Simulation summary

We ran PBE+D3(BJ) on tetragonal Br₂O₂PbZr (P4mm) and found that its density is 6.629 g/cm³, its mean distance to the nearest neighbour is 2.505 Å, its lattice constant a is 3.761 Å, its lattice constant c is 8.681 Å and its mean distance from the Pb site to its 4 nearest neighbours is 2.538 Å.

When hexagonal AgIn₃ (P-6m2) is calculated with DFT (PBE), the density is 7.643 g/cm³, the mean distance to the nearest neighbour is 3.089 Å, the lattice constant a is 3.334 Å, the lattice constant c is 10.21 Å and the mean distance from the In site to its 12 nearest neighbours is 3.299 Å.

We ran DFT (PBE) on cubic sodium selenoantimonate (+2.4% equibiaxial strain in (001)) and found that its density is 3.789 g/cm³, its mean distance to the nearest neighbour is 2.751 Å, its shortest distance from Sb to its first shell of neighbours is 2.523 Å, its longest distance from Sb to its first shell of neighbours is 2.523 Å and its strain normal to the (001) plane is -1.772 %.

When La4Pt3O10 (I4/mmm) is calculated with DFT (PBEsol), the density is 9.328 g/cm³, the mean distance to the nearest neighbour is 2.155 Å, the lattice constant a is 4.045 Å, the lattice constant c is 28.31 Å and the mean distance from the Pt site to its 6 nearest neighbours is 2.059 Å.

We ran DFT (r2SCAN) on cubic lanthanum ferrite (Pm-3m) and found that its density is 6.837 g/cm³, its mean distance to the nearest neighbour is 2.107 Å, its lattice constant a is 3.892 Å and its mean distance from the Fe site to its 6 nearest neighbours is 1.946 Å. Experimentally, LaFeO3 (orthorhombic perovskite, Pbnm setting, Pnma) has a density of 6.656 g/cm³ (X-ray density).

When tetragonal Ag₂H₂Pd (I4/mmm) is calculated with DFT (PBEsol), the density is 9.849 g/cm³, the mean distance to the nearest neighbour is 1.848 Å, the lattice constant a is 3.146 Å, the lattice constant c is 11.05 Å and the mean distance from the Ag site to its 5 nearest neighbours is 2.190 Å.

When chalcopyrite copper gallium sulfide is calculated with DFT (PBE), the density is 4.271 g/cm³, the mean distance to the nearest neighbour is 2.316 Å, the lattice constant a is 5.373 Å, the lattice constant c is 10.63 Å and the mean distance from the S site to its 4 nearest neighbours is 2.319 Å. Measurements on CuGaS2 (I-42d) find a density of 4.38 g/cm³ (chalcopyrite, 298 K) and a = 5.36, c = 10.49 Å (tetragonal).

We ran PBE+D3(BJ) on monoclinic PtSe₂TaTe₂ (Pm) and found that its density is 9.413 g/cm³, its mean distance to the nearest neighbour is 2.631 Å, its lattice constant a is 6.131 Å, its lattice constant b is 3.680 Å, its lattice constant c is 6.170 Å and its β of the conventional cell is 90.17 °.

We ran PBE+D3(BJ) on monoclinic Ga₄O₃ (P2₁/m) and found that its density is 5.833 g/cm³, its mean distance to the nearest neighbour is 2.070 Å, its lattice constant a is 6.654 Å, its lattice constant b is 2.930 Å, its lattice constant c is 9.959 Å and its β of the conventional cell is 106.6 °.

When rhombohedral GeN₂Ti (R-3m) is calculated with DFT (PBE), the density is 5.555 g/cm³, the mean distance to the nearest neighbour is 2.175 Å, the lattice constant a is 3.055 Å, the lattice constant c is 16.48 Å and the mean distance from the Ge site to its 6 nearest neighbours is 2.375 Å.

We ran DFT-LDA on tetragonal LiZn (P4/mmm) and found that its density is 4.568 g/cm³, its mean distance to the nearest neighbour is 2.575 Å, its lattice constant a is 2.983 Å, its lattice constant c is 2.954 Å and its mean distance from the Li site to its 14 nearest neighbours is 2.746 Å.

When tetragonal niobium oxide arsenate (P4/nmm) is calculated with DFT (PBEsol), the density is 4.527 g/cm³, the mean distance to the nearest neighbour is 1.722 Å, the lattice constant a is 6.725 Å, the lattice constant c is 4.021 Å and the mean distance from the As site to its 4 nearest neighbours is 1.694 Å.